Q: What does DFT-r2SCAN give for Ca4SeS5 in Cm?
A: The total (electronic + ionic) dielectric constant is 23.

Task: estimate the DFT-r2SCAN result for Al4P3As in Amm2 (-1.5% biaxial strain in the (010) plane) (remark: without LO-TO splitting).
Answer: highest Γ-point phonon frequency 446 cm⁻¹

Task: estimate the AM05 result for Ta2V3Mn in R-3m, #166 (remark: doubtful: it includes the strain energy of another functional's geometry).
Answer: ΔE_f -0.2 eV per atom

Task: estimate the DFT-HSE06 result for Ta4Nb2Mo in Cmmm (remark: doubtful: differences from other cells or methods may come from unequal k-meshes, smearings or other settings).
Answer: maximum zone-centre vibrational frequency of the computational cell 323.6 cm⁻¹

Task: estimate the DFT-HSE06 result for ScNbMoGa in P4mm, #99 (-0.5% biaxial strain parallel to (110)).
Answer: calculated energy band gap 0.0 eV

Q: What does DFT-PBEsol give for LiAlSn2O6 in R3, #146?
A: The modulus of rigidity (Hill average) is 89.83 GPa, the aggregate Young's modulus Y (VRH) is 222.4 GPa, the elastic constant C11 is 283.7 GPa, the elastic constant C12 is 101.6 GPa and the elastic constant C13 is 70.09 GPa.

Task: estimate the DFT-r2SCAN result for Ni2CuAl in Pmmm, #47.
Answer: theoretical density 7.664 g/cm³, mean nearest-neighbour distance 2.460 Å, lattice parameter a 2.708 Å, b-axis length 3.143 Å, c 5.293 Å and minimum distance from Ni to any other atom 2.460 Å

Task: estimate the PET-OMat-S (machine-learned potential) result for Sr3V2O6 in I4/mmm, #139.
Answer: V/N 15 A^3/atom

Q: What does DFT-PBEsol give for HfSiO4 in I41/amd (+1.5% uniaxial strain along [001], other dimensions held)?
A: The energy relative to the unstrained structure is 3.310 meV/atom and the axial stress under uniaxial loading (tensile positive) is 6.977 GPa.

Task: estimate the MACE-MPA-0 (machine-learned potential) result for black orthorhombic cesium lead triiodide.
Answer: lowest optical phonon frequency at Γ (imaginary shown as negative) 14.78 cm⁻¹

Task: estimate the DFT-PBEsol result for In3GaPSb3 in Pm (+4.5% shear strain between [001] and [010]) (remark: without LO-TO splitting).
Answer: highest Γ-point phonon frequency 283 cm⁻¹

Q: What does DFT-PBEsol give for Ga3N2As in P3m1 (remark: without LO-TO splitting)?
A: The highest Γ-point phonon frequency is 614 cm⁻¹.